crystal, method, energy relative to the P63mc structure [meV/atom]
3C-SiC, MEAM (force field), -4.27